Within a hydrogen-like model (on r2SCAN+rVV10's band mass), interstitial Ag in BiIn2Se4I (space group Pnma) (remark: a hydrogen-like estimate) is found to have a DD-RSH-CAM donor ionization energy of 0.01 eV.